First-principles data

## AlNi (No. 221), [011]-oriented step edge on the aluminum-terminated (100) face, unreconstructed, one layer high, from the vicinal (5 -1 1) surface with terraces 10.1 Å wide, third lowest-energy edge termination in PBEsol at midway chemical potentials, whose least coordinated atom is Al with 4 neighbours, with 1 more Al atom per period than the crystal and its terraces would have
GGA-PBEsol results
remark: such dipoles came out smaller than the few measured ones
dipole moment per step-edge period μ$_{step}$ (positive for a work function decrease): -0.195 D